First-principles data

* Al5AsSe2Te2 (Immm): r2SCAN density of states within about 0.4 eV of the Fermi energy 0.316 states/eV per atom, maximum phonon frequency at Γ (simulation cell) 271.7 cm^-1
* CGeSi3 (Cm): OFR2 density of states within about 0.4 eV of the Fermi energy 0.101 states/eV per atom
* TiRu4NiAl2 (R-3m), neutral Ru vacancy (14-fold site), 32-atom cell: PBEsol density of states within about 0.4 eV of the Fermi energy 0.751 states/eV per atom
* SSnTe (P2_1/m): LDA density of states within about 0.4 eV of the Fermi energy 0.307 states/eV per atom
* Rh2Cu (P-3m1): PBEsol density of states within about 0.4 eV of the Fermi energy 1.182 states/eV per atom
* Al4Cu3Ru (P4/mmm): vdW-DF-cx density of states within about 0.4 eV of the Fermi energy 0.343 states/eV per atom
* In5PdSc (P4/mmm), Ta on the Sc site (TaSc), on 1 of 4 sublattice sites: PBEsol density of states within about 0.4 eV of the Fermi energy 0.455 states/eV per atom
* Mg2Rh (I4/mcm): mTASK density of states within about 0.4 eV of the Fermi energy 0.353 states/eV per atom
* HfRh2Zn (P4/mmm), neutral C interstitial (C_{i}), 32-atom host supercell: rev-vdW-DF2 density of states within about 0.4 eV of the Fermi energy 0.283 states/eV per atom
* Au4CaPd2 (I4/mmm): TM density of states within about 0.4 eV of the Fermi energy 0.375 states/eV per atom
* Bi2CY4 (Fmmm): PBEsol density of states within about 0.4 eV of the Fermi energy 0.695 states/eV per atom
* AgMgSr (Pnma): HSEsol density of states within about 0.4 eV of the Fermi energy 0.444 states/eV per atom
* Al3Sn3Zn6Zr4 (Fmmm): PBEsol density of states within about 0.4 eV of the Fermi energy 0.299 states/eV per atom
* EuFe4Sb12 (Im-3): r2SCAN (remark: not the ground state) density of states within about 0.4 eV of the Fermi energy 0.782 states/eV per atom, spin polarisation in the vicinity of the Fermi level 2.63 %, maximum site-projected spin moment 6.821 μB
* Ca2Pt7ZnP3 (I-4m2), Au substituting for Pt (site 1 of 4), 1 in 14: PBEsol density of states within about 0.4 eV of the Fermi energy 0.321 states/eV per atom
* Heusler CuRh2Sn (Fm-3m), Pt on the Rh site (PtRh), on 1 of 16 sublattice sites: HSE06 density of states within about 0.4 eV of the Fermi energy 0.245 states/eV per atom
* P2Rh5Sc2 (P4/mmm): r2SCAN+SOC density of states within about 0.4 eV of the Fermi energy 0.488 states/eV per atom
* Sr2MnO3F (P4/nmm): PBEsol (remark: not the ground state) density of states within about 0.4 eV of the Fermi energy 0.163 states/eV per atom, spin polarisation in the vicinity of the Fermi level 91.33 %, maximum site-projected spin moment 3.217 μB
* As2Cu5SbSe8 (P1), close dopant pair: PBEsol density of states within about 0.4 eV of the Fermi energy 0.368 states/eV per atom, pair binding energy (negative = bound) -0.914 eV
* La3Bi2Te (P-3m1), neutral Te interstitial, 24-atom cell: PBEsol density of states within about 0.4 eV of the Fermi energy 0.425 states/eV per atom
* NbSe3 (niobium triselenide) (P2_1/m): LDA density of states within about 0.4 eV of the Fermi energy 0.344 states/eV per atom
* Au2Pt7Sr3 (C2/m), Cd on the Au site (CdAu), on 1 of 6 sublattice sites: r2SCAN density of states within about 0.4 eV of the Fermi energy 0.487 states/eV per atom
* Ag3In (P6_3/mmc), Sn on the In site (SnIn), on 1 of 6 sublattice sites: v2-sregTM density of states within about 0.4 eV of the Fermi energy 0.314 states/eV per atom
* Ru6CoCuAl8 (P4/mmm), Au substituting for Co, 1 in 4: HSE06 density of states within about 0.4 eV of the Fermi energy 0.312 states/eV per atom